Calculated properties

Task: estimate the HSE06 result for MgNiO<sub>2</sub> in P4/mmm (temperature: 300).
Answer: relative contribution of four-phonon processes to the scattering of heat-carrying modes at room temperature, from the Boltzmann transport equation with HSE06 7.4 % and HSE06 BTE mean free path Λ<sub>50</sub> at 50% thermal conductivity accumulation at room temperature 296.1 nm

Q: What does HSE06 give for Ni<sub>5</sub>O<sub>8</sub> in R-3m (temperature: 300)?
A: The relative contribution of four-phonon processes to the scattering of heat-carrying modes at room temperature, from the Boltzmann transport equation with HSE06 is 2.6 % and the HSE06 BTE mean free path Λ<sub>50</sub> at 50% thermal conductivity accumulation at room temperature is 82.6 nm.

Q: What does HSE06 give for PbCoSiO4 in P63 (temperature: 300)?
A: The relative contribution of four-phonon processes to the scattering of heat-carrying modes at room temperature, from the Boltzmann transport equation with HSE06 is 19.7 % and the HSE06 BTE mean free path Λ<sub>50</sub> at 50% thermal conductivity accumulation at room temperature is 19.1 nm.

Task: estimate the HSE06 result for CrF<sub>2</sub> (chromium difluoride) in P4<sub>2</sub>/mnm (temperature: 300).
Answer: relative contribution of four-phonon processes to the scattering of heat-carrying modes at room temperature, from the Boltzmann transport equation with HSE06 31.1 % and HSE06 BTE mean free path Λ<sub>50</sub> at 50% thermal conductivity accumulation at room temperature 12.6 nm

Q: What does HSE06 give for CrF<sub>5</sub>Sr in C2/c (temperature: 300)?
A: The relative contribution of four-phonon processes to the scattering of heat-carrying modes at room temperature, from the Boltzmann transport equation with HSE06 is 28.1 % and the HSE06 BTE mean free path Λ<sub>50</sub> at 50% thermal conductivity accumulation at room temperature is 6.1 nm.